PBEsol gives Si: the Si(001) surface with 1 C and 2 O added, structure c9ccf3 an E − E_initial of -0.26 eV.